Compound; Symmetry; System; Theory; Remark; Average nearest-neighbor outward relaxation at the defect site [angstrom]; Maximum host-atom displacement [angstrom]
monoclinic MnCoP6; C2/m, #12; neutral Co antisite on the Mn site, 32-site supercell; r2SCAN; -; -0.064; 0.079
In3Ga3Al2P8; P-4; neutral Ga-on-In antisite (site 2 of 2), 32-atom cell; r2SCAN; -; -0.133; 0.134
Ru4Ir4Co; I4/mmm; neutral Co-on-Ru antisite, 27-atom cell; r2SCAN; -; -0.005; 0.019
monoclinic PdAgS4; P2/c, #13; neutral S antisite on the Pd site, 24-site supercell; r2SCAN; doubtful: the cell's symmetry or starting geometry may have kept it from a lower structure; 0.050; 0.153
MgCdZn4O6; Pm; neutral O vacancy (site 4 of 6), 24-atom cell; HSE06; -; -0.151; 0.343
tetragonal Ta4WRu3; I4/mmm, #139; neutral Ta vacancy, 32-site supercell; r2SCAN; -; -0.005; 0.099
orthorhombic ScCoP; Pnma, #62; neutral Co vacancy, 24-site supercell; r2SCAN; -; 0.035; 0.132
rhombohedral Ag6Cu; R-3m, #166; neutral Ag vacancy (site 3 of 3), 28-site supercell; r2SCAN; -; -0.020; 0.046
rhombohedral ordered Sr0.5Ca0.5Y2S4; R3m, #160; neutral Y vacancy (4-fold site), 28-site supercell; HSE06; doubtful: the cells may differ in a second way, such as a distortion that only some of them made, so their differences needn't come from the stated change; 0.412; 2.001
NiCo2O4; I41/amd; neutral O vacancy, 28-atom cell; r2SCAN; -; -0.101; 0.239
CaLaPt2Ni6B2; P6/mmm; neutral Ni vacancy, 36-atom cell; r2SCAN; -; 0.021; 0.120
cubic Yb4As3; -; neutral Yb vacancy, 28-site supercell; r2SCAN; -; -0.042; 0.400
monoclinic SnGe13; Cm, #8; neutral Ge vacancy (site 8 of 13), 42-site supercell; PBEsol; -; -0.414; 0.576
trigonal Ti2MnTe6; P-3m1, #164; neutral Mn antisite on the Ti site, 36-site supercell; r2SCAN+rVV10; -; -0.019; 0.045
tetragonal CrPt2Al; P4/mmm, #123; neutral Al antisite on the Cr site, 32-site supercell; r2SCAN; -; -0.016; 0.054
Hf3Zr2SSe9; P3m1; neutral Zr vacancy (site 2 of 2), 45-atom cell; r2SCAN+D3(BJ); -; -0.134; 0.142
tetragonal MgCu2SbS4; I-42m, #121; neutral Sb antisite on the Mg site, 32-site supercell; r2SCAN; -; 0.196; 0.239
In3Al5P6Sb2; Cm; neutral Sb vacancy (next to 4 Al), 48-atom cell; r2SCAN; -; -0.578; 1.496
monoclinic ordered Zn2Sn0.5Ge0.5O4; C2/m, #12; neutral Ge antisite on the Zn site (4-fold site), 28-site supercell; HSE06; -; 0.051; 0.122
hexagonal LaIrGe; P63/mmc, #194; neutral Ge vacancy, 24-site supercell; r2SCAN; -; 0.133; 0.133
K2Zn3O4; C2/c; neutral O vacancy (site 1 of 2), 36-atom cell; r2SCAN; -; -0.167; 0.273
tetragonal Ti3Al; I4/mmm, #139; neutral Ti vacancy (site 1 of 2), 36-site supercell; r2SCAN; -; 0.015; 0.040
tetragonal Cs2TeCl4I2; I4/mmm, #139; neutral Cl vacancy, 36-site supercell; HSE06; -; -0.298; 0.311
triclinic ordered KSbSe0.5Te1.5; P1, #1; neutral Sb vacancy (site 1 of 2), 32-site supercell; PBEsol; -; 0.059; 1.655
monoclinic Mg2CdSn3O6; Cm, #8; neutral O vacancy (site 3 of 3), 48-site supercell; r2SCAN+D3(BJ); -; -0.082; 0.424
triclinic Pd2Ag5; P-1, #2; neutral Ag vacancy (next to 8 Ag and 4 Pd), 28-site supercell; r2SCAN; -; -0.033; 0.084
In3AlO6; P-6m2; neutral O vacancy (next to 4 In), 30-atom cell; r2SCAN; -; -0.161; 0.941
tetragonal CaPtAuAl2; P4/nmm, #129; neutral Ca vacancy, 30-site supercell; r2SCAN; -; -0.021; 0.098
rhombohedral LiF2H; R-3m, #166; neutral H vacancy, 32-site supercell; r2SCAN; -; -0.139; 0.139
orthorhombic ZrNbCN; Pmm2, #25; neutral Zr vacancy (next to 4 C and 2 N), 32-site supercell; r2SCAN; -; 0.047; 0.169
tetragonal Mg2FePd9; P4/mmm, #123; neutral Fe antisite on the Pd site (site 1 of 4), 48-site supercell; r2SCAN; -; -0.032; 0.065
TaVRuAl; F-43m; neutral Ta vacancy, 32-atom cell; r2SCAN; -; -0.121; 0.317